DFT results

Mo4Ge3Si5 (P4mm); r²SCAN+D3(BJ)-ATM; electronic density of states near the Fermi level (within about 0.4 eV) 0.126 states/eV per atom